Computed values

Within LAK, Y2C3N6 [C2/m] (remark: doubtful: it includes the strain energy of another functional's geometry) is found to have a ΔE_f of -1.0 eV atom⁻¹.
Ta4Nb3W3 [Amm2] was studied in HSE06 hybrid DFT, where its ΔE_f equals 0.0 eV atom⁻¹.